When $\mathrm{Pt_{Al}}$ in CuAu-I Ga$_{0.5}$Al$_{0.5}$As (an ordered alloy) is calculated with DD-RSH-CAM, the distance from the Pt atom to its nearest neighbour, As (charge -2) is 2.42 Å and the displacement of the Pt atom from the lattice site (charge -2) is 0.08 Å.
We ran hybrid DFT (HSE06) on Pt on Ga's site in zinc-blende GaAs (space group F-43m) and found that its distance from the Pt atom to its nearest neighbour, As (charge +1) is 2.38 Å, its displacement of the Pt atom from the lattice site (charge +1) is 0.20 Å, its distance from the Pt atom to its nearest neighbour, As (charge 0) is 2.40 Å, its displacement of the Pt atom from the lattice site (charge 0) is 0.15 Å, its distance from the Pt atom to its nearest neighbour, As (charge -1) is 2.38 Å and its displacement of the Pt atom from the lattice site (charge -1) is 0.06 Å.